Formula; Space group; System; Theory; Remark; Result
HBiSe2O6; Cmc2_1; point defect Mg(Bi), 1 of 4 replaced; r2SCAN+D3(BJ); -; "net spin moment of the cell 1 μB; largest spin moment on one atom 0.194 μB"
hexagonal Li3Sb; P63/mmc; neutral Li vacancy (11-fold site), under +2.4% of biaxial strain in the (0001) plane, 24-atom cell; HSE06; doubtful; "net spin moment of the cell 0.000 μB; largest spin moment on one atom 0.010 μB"
Ga4Al4As7Sb; Cm; point defect Ge(Al) (site 4 of 4), 1 of 8 replaced; r2SCAN+rVV10; doubtful; "net spin moment of the cell 0.111 μB; largest spin moment on one atom 0.018 μB"
ZnIn2SnP4; I-42m; Ti substituting for In, 1 in 8; PBEsol; -; "net spin moment of the cell 0.995 μB; largest spin moment on one atom 0.639 μB"
AgSe2O5; P-1; point defect Cd(Ag), 1 of 4 replaced; AK13; doubtful; "net spin moment of the cell 0.004 μB; largest spin moment on one atom 0.001 μB"
Mn2InTaO6; R3; point defect N(O) (site 1 of 2), 1 of 24 replaced; r2SCAN+rVV10; -; "net spin moment of the cell 1 μB; largest spin moment on one atom 4.300 μB"
cubic perovskite barium stannate; -; point defect B(Sn), 1 of 8 replaced; r2SCAN; -; "net spin moment of the cell 1 μB; largest spin moment on one atom 0.219 μB"
CdNiC2O6; R-3; Pt substituting for Ni, 1 in 7; GAM; -; "net spin moment of the cell 12 μB; largest spin moment on one atom 1.576 μB"
chalcopyrite silver aluminum telluride; -; point defect Y(Ag), 1 of 10 replaced; r2SCAN; doubtful; "net spin moment of the cell 1.75 μB; largest spin moment on one atom 0.463 μB"
Sr4Ti3O10; I4/mmm; point defect Y(Sr) (9-fold site), 25% Y doping; r2SCAN; doubtful; "net spin moment of the cell 0.360 μB; largest spin moment on one atom 0.131 μB"
ordered WSe1.5Te0.5; Pmm2; point defect Bi(Te), 1 of 4 replaced; LDA; doubtful: the moment doesn't fit the electron count, so bands are partly filled on this k-mesh; "net spin moment of the cell 0.607 μB; largest spin moment on one atom 0.120 μB"
americium oxybromide (AmOBr); -; point defect Y(Am) in a sheet, 25% Y doping; r2SCAN; -; "net spin moment of the cell 18 μB; largest spin moment on one atom 6.005 μB"
ZrSn4S7Se3; P3m1; point defect As(Se) (site 1 of 3), 1 of 9 replaced; r2SCAN+D3(BJ); doubtful: the moment doesn't fit the electron count, so bands are partly filled on this k-mesh; "net spin moment of the cell 0.750 μB; largest spin moment on one atom 0.218 μB"
MgPbSSe; P-6m2; point defect Sb(S) (next to 6 Mg), 1 of 8 replaced; HSE06; doubtful; "net spin moment of the cell 0.500 μB; largest spin moment on one atom 0.229 μB"
Cs2MoBr6; Fm-3m; point defect Al(Mo), 1 of 4 replaced; HSE06; -; "net spin moment of the cell 5 μB; largest spin moment on one atom 1.536 μB"
Mg2Cd3HgS6; Cm; point defect As(S) (next to 3 Cd and 1 Mg), 1 of 18 replaced; BEEF-vdW; -; "net spin moment of the cell 0.999 μB; largest spin moment on one atom 0.243 μB"
Na2BeGeSe4; I-4; neutral point defect Se(Na) (site 2 of 2), supercell of 32 atoms; r2SCAN+rVV10; doubtful; "net spin moment of the cell 1 μB; largest spin moment on one atom 0.411 μB"
BaSr2ZnF8; P2/m; neutral point defect Va(Sr), supercell of 36 atoms; r2SCAN+rVV10; -; "net spin moment of the cell 2 μB; largest spin moment on one atom 0.174 μB"
Ti4CoZn3; P4/mmm; neutral point defect Co(Zn) (next to 8 Ti and 6 Zn), supercell of 32 atoms; LDA; -; "net spin moment of the cell 1.051 μB; largest spin moment on one atom 0.794 μB"
Rb2MnHgCl6; R-3; neutral point defect Va(Cl), supercell of 30 atoms; PBEsol; not the ground state; "net spin moment of the cell 14 μB; largest spin moment on one atom 4.228 μB"
chromium diarsenide (CrAs2); Pnn2; neutral point defect Cr(As), supercell of 36 atoms; r2SCAN; -; "net spin moment of the cell 1 μB; largest spin moment on one atom 2.906 μB"
ordered Ga0.875Al0.125As; R3; point defect Si(Ga) (site 3 of 3), 1 of 14 replaced; PBEsol; doubtful: the moment doesn't fit the electron count, so bands are partly filled on this k-mesh; "net spin moment of the cell 0.846 μB; largest spin moment on one atom 0.072 μB"
zirconium triiodide (ZrI3); P-31m; neutral point defect N(i), supercell of 24 atoms; LDA; doubtful: the moment doesn't fit the electron count, so bands are partly filled on this k-mesh; "net spin moment of the cell 0.750 μB; largest spin moment on one atom 0.066 μB"
tetragonal YOCl; P4/nmm; N substituting for O, 1 in 8; LDA; -; "net spin moment of the cell 1 μB; largest spin moment on one atom 0.711 μB"
CsPbInCl6; P312; point defect Sn(In), 25% Sn doping; r2SCAN; -; "net spin moment of the cell 1 μB; largest spin moment on one atom 0.307 μB"
Mg4CdZn3O8; P1; neutral point defect Va(Mg) (site 1 of 4), supercell of 32 atoms; r2SCAN; -; "net spin moment of the cell 1.937 μB; largest spin moment on one atom 0.381 μB"
CuPbAsO4; P-1; neutral point defect Cu(Pb), supercell of 28 atoms; PBEsol; -; "net spin moment of the cell 1 μB; largest spin moment on one atom 0.407 μB"
BaCoSO; P2_1/m; point defect Cl(S), 1 of 8 replaced; r2SCAN; -; "net spin moment of the cell 1 μB; largest spin moment on one atom 2.276 μB"
thortveitite (scandium disilicate); C2/m; point defect Mn(Si), 1 of 6 replaced; PBEsol; -; "net spin moment of the cell 3 μB; largest spin moment on one atom 2.495 μB"
wurtzite GaAs; P63mc; Pd substituting for Ga, 1 in 18; r2SCAN; doubtful; net spin moment of the cell 1.074 μB
In2Al5As5Sb2; Cm; neutral Sb vacancy (site 2 of 2), 42-atom cell; TM; doubtful; net spin moment of the cell 0.996 μB
WCrFeAl; F-43m; point defect Ga(Al), 1 of 8 replaced; r2SCAN+rVV10; -; net spin moment of the cell 8.05 μB